Formula	Functional	Remark	Result
Cd(0001) on Ta-ended TaN(10−12) (tungsten carbide structure)	r2SCAN+rVV10	-	work of separation 2.57 J/m^2; adhesion work (no more than twice the surface energy of the metal) 0.919 J/m^2; wetting angle 0 deg; equilibrium interface separation d_eq 1.77 Å
monoclinic HfO2(11-1)/SrTe(100) interface	r2SCAN+rVV10	-	work of separation 0.646 J/m^2; shortest interatomic distance across the interface 2.44 Å; potential step due to the interface dipole 0.320 eV
GaAs(110)/RbNdO2(10-14) interface	r2SCAN+rVV10	-	work of separation 0.583 J/m^2; shortest interatomic distance across the interface 1.85 Å; potential step due to the interface dipole 2.21 eV
TaN(10-10) [P-62m]/AuSn4(001) interface	r2SCAN+rVV10	-	work of separation 2.36 J/m^2; shortest interatomic distance across the interface 2.32 Å; contact potential difference Φ(TaN) − Φ(AuSn4) 0.416 eV
Zr3GeO8(101)/BiTaO4(010) interface	r2SCAN+rVV10	-	work of separation 1.26 J/m^2; shortest interatomic distance across the interface 2.07 Å; potential step due to the interface dipole 0.787 eV
SiTe2(01-11)/TiC(100) interface	r2SCAN+rVV10	-	work of separation 1.03 J/m^2; shortest interatomic distance across the interface 1.85 Å; contact potential difference Φ(SiTe2) − Φ(TiC) 0.106 eV
GeSb2Te4(0001)/CuPN2(100) interface	r2SCAN+rVV10	-	work of separation 0.596 J/m^2; shortest interatomic distance across the interface 2.55 Å; potential step due to the interface dipole -0.563 eV
Pa(101)/Cu(100) interface	r2SCAN+rVV10	-	work of separation 3.28 J/m^2; shortest interatomic distance across the interface 2.78 Å; contact potential difference Φ(Pa) − Φ(Cu) -0.976 eV
RbErO2(10-14)/Nb2O5(111) interface	r2SCAN+rVV10	-	work of separation 1.34 J/m^2; shortest interatomic distance across the interface 1.87 Å; potential step due to the interface dipole -1.68 eV
TiAlN2(001) [rock salt (100)]/ZnTiO3(10-14) interface	r2SCAN+rVV10	this method failed a lab check: work of separation	work of separation 2.01 J/m^2
Pm-3m Fe4N(110) on F-43m CdTe(110)	r2SCAN+rVV10	this method failed a lab check: work of separation	work of separation 1.77 J/m^2
P63/mmc Hf3Al3C5(0001) on P-6m2 GaSe(0001)	r2SCAN+rVV10	this method failed a lab check: work of separation	work of separation 0.833 J/m^2
Pm-3m VTc(111) on Fm-3m HfO2(111)	r2SCAN+rVV10	this method failed a lab check: work of separation	work of separation 1.88 J/m^2
PtSi(011)/GeS2(001) interface	r2SCAN+rVV10	this method failed a lab check: work of separation	work of separation 0.760 J/m^2
Im-3m Li(110) on P-4m2 AlInP2(100) [zincblende (110)]	r2SCAN+rVV10	this method failed a lab check: work of separation	work of separation 1.76 J/m^2
InSe(0001) [P-6m2]/cubic CdS(111)A interface	r2SCAN+rVV10	-	work of separation 0.374 J/m^2; shortest interatomic distance across the interface 3.03 Å; potential step due to the interface dipole -0.378 eV
V2C(111)/HoAuSn(100) interface	r2SCAN+rVV10	this method failed a lab check: work of separation	work of separation 2.65 J/m^2
Ti2AlN(0001)/Ti2AlC(0001) interface	r2SCAN+rVV10	-	work of separation 4.92 J/m^2; shortest interatomic distance across the interface 2.85 Å; contact potential difference Φ(Ti2AlN) − Φ(Ti2AlC) -0.811 eV
C2/m Ga2O3(100) on P-42m AgIn5Se8(001)	r2SCAN+rVV10	-	work of separation 0.376 J/m^2; shortest interatomic distance across the interface 2.50 Å; potential step due to the interface dipole -0.0358 eV
Ta(110)/Cu2SnTe3(010) interface	r2SCAN+rVV10	-	work of separation 2.34 J/m^2; shortest interatomic distance across the interface 2.61 Å; contact potential difference Φ(Ta) − Φ(Cu2SnTe3) 0.485 eV
ThP(100)/Cu(110) interface, fit 4	r2SCAN+rVV10	-	work of separation 2.07 J/m^2; shortest interatomic distance across the interface 2.32 Å; contact potential difference Φ(ThP) − Φ(Cu) -1.62 eV
Ni(111)/WC(10-10) interface	r2SCAN+rVV10	-	work of separation 5.14 J/m^2; shortest interatomic distance across the interface 1.96 Å; contact potential difference Φ(Ni) − Φ(WC) -0.347 eV
Mo(100)/CuFeO2(01-12) interface	r2SCAN+rVV10	this method failed a lab check: work of separation	work of separation 3.39 J/m^2
NiSb2(101)/Na3OCl(100) interface	r2SCAN+rVV10	this method failed a lab check: work of separation	work of separation 1.02 J/m^2